{"formula": "CdInAlSe3Te", "sg": "P1", "case": "+2.4% uniaxial strain along [100]", "xc": "GGA-PBEsol", "remark": "doubtful", "mean electronic relative permittivity": 7.876, "long-wavelength refractive index (mean over directions)": 2.806}
{"formula": "Pd4GeSi", "sg": "P4mm", "xc": "r2SCAN+rVV10", "calculated band gap [eV]": 0.00}
{"formula": "Pb2AgLiI6", "sg": "R3, No. 146", "xc": "r²SCAN", "lowest optical phonon at the zone centre (negative if imaginary) [cm⁻¹]": 30.46, "mean electronic relative permittivity": 5.503, "long-wavelength refractive index (mean over directions)": 2.346}
{"formula": "GaAl3InCuSe8", "sg": "R3m, No. 160", "xc": "GGA-PBEsol", "bulk modulus [GPa]": 72}
{"formula": "InK2Br5", "sg": "C2, No. 5", "xc": "HSE", "calculated band gap [eV]": 3.92}
{"formula": "HfHgLaAs3", "sg": "P21/m, No. 11", "xc": "GGA-PBEsol", "bulk modulus [GPa]": 75}
{"formula": "In4GaAsSb4", "sg": "Imm2", "case": "at 4.5 GPa", "xc": "LDA", "calculated band gap [eV]": 0.00}
{"formula": "Au3Sn2Pb", "sg": "R32", "xc": "GGA-PBEsol", "density of states within about 0.4 eV of the Fermi level [states/eV per atom]": 0.357}
{"formula": "SiGeN2O", "sg": "P1, No. 1", "case": "+1.5% biaxial strain in the (001) plane, other dimensions held", "xc": "HSE", "remark": "without LO-TO splitting", "highest zone-center phonon frequency [cm⁻¹]": 958}
{"formula": "GaAu2Hf", "sg": "P4/mmm, No. 123", "xc": "r²SCAN", "density of states within about 0.2 eV of the Fermi level [states/eV per atom]": 0.621, "mean Fermi velocity [10⁵ m/s]": 5.398, "Drude plasma energy (mean over directions) [eV]": 6.096, "Drude plasma energy (in the basal plane) [eV]": 6.539, "Drude plasma energy (along c) [eV]": 5.096, "resistivity times mean free path, ρλ (mean over directions) [10⁻¹⁶ Ω m²]": 9.338}
{"formula": "A15 IrTi3", "case": "+1.2% biaxial strain in the (001) plane", "xc": "GGA-PBEsol", "density of states within about 0.2 eV of the Fermi level [states/eV per atom]": 1.313, "energy relative to the unstrained cell [meV/atom]": 0.934, "mean in-plane stress, positive in tension [GPa]": 1.121}
{"formula": "rubidium hydride", "sg": "P63/mmc, No. 194", "xc": "GGA-PBEsol", "static dielectric constant": 7.4}
{"formula": "Al3CuHf3Si2", "sg": "P-62m, No. 189", "xc": "MACE-MPA-0 (machine-learned potential)", "shear modulus (Hill average) [GPa]": 72.32, "Young's modulus (Hill average) [GPa]": 186.6, "elastic constant C11 [GPa]": 205.8, "elastic constant C12 [GPa]": 107.5, "elastic constant C13 [GPa]": 114.1, "elastic constant C33 [GPa]": 255.7}
{"formula": "GaZr4Si", "sg": "I422, No. 97", "xc": "MACE-MPA-0 (machine-learned potential)", "shear modulus (Hill average) [GPa]": 59.02, "Young's modulus (Hill average) [GPa]": 149.7, "elastic constant C11 [GPa]": 167.2, "elastic constant C12 [GPa]": 92.32, "elastic constant C13 [GPa]": 74.00, "elastic constant C33 [GPa]": 156.3}
{"formula": "rhombohedral sodium metaniobate", "sg": "R3c, No. 161", "xc": "GGA-PBEsol", "mean lattice thermal conductivity at 300 K [W/(m K)]": 3.218, "lattice thermal conductivity across the c axis at 300 K [W/(m K)]": 3.082, "lattice thermal conductivity along the c axis at 300 K [W/(m K)]": 3.490, "mean lattice thermal conductivity at 300 K with a single isotope of each element [W/(m K)]": 3.219}
{"formula": "Ca2AsPS6", "sg": "R3, No. 146", "case": "+1% biaxial strain in the (0001) plane, other dimensions held", "xc": "HSE06+D3", "calculated band gap [eV]": 3.45}
{"formula": "zinc-blende InSb", "sg": "F-43m", "case": "+3.6% uniaxial strain along [110]", "xc": "LDA", "lowest optical phonon at the zone centre (negative if imaginary) [cm⁻¹]": 171.8}
{"formula": "GaTi3C2", "sg": "P63/mmc, No. 194", "xc": "HSE", "lowest optical phonon at the zone centre (negative if imaginary) [cm⁻¹]": 79.23}
{"formula": "AgIrCa2C", "sg": "P4/mmm, No. 123", "xc": "LDA", "density of states within about 0.2 eV of the Fermi level [states/eV per atom]": 0.357}
{"formula": "Zr2SSe2Te", "sg": "Pm, No. 6", "case": "+2.4% uniaxial strain along [001]", "xc": "HSE12", "calculated smallest direct gap [eV]": 0.787}
{"formula": "AuSbSe2", "sg": "R-3m, No. 166", "xc": "GGA-PBEsol", "elastic constant C13 [GPa]": 73.51, "elastic constant C33 [GPa]": 94.04, "elastic constant C44 [GPa]": 25.96, "Poisson's ratio (Hill average)": 0.389, "longitudinal speed of sound in a polycrystal [km/s]": 3.542, "transverse speed of sound in a polycrystal [km/s]": 1.512}
{"formula": "AuPt2Mg3", "sg": "P4/mmm, No. 123", "xc": "r²SCAN", "mean distance to the nearest neighbour [Å]": 2.745, "lattice constant a [Å]": 3.036, "lattice constant c [Å]": 10.50, "mean distance from the Mg site to its first shell of neighbours [Å]": 2.917}
{"formula": "VNb2Zr2N5", "sg": "P3m1, No. 156", "xc": "HSE", "calculated band gap [eV]": 0.00}
{"formula": "FeCr2SnO6", "sg": "R3", "xc": "PBEsol+DMFT", "largest lasting moment of a d shell in the paramagnet [μB]": 3.838, "largest instantaneous moment of a d shell [μB]": 3.860}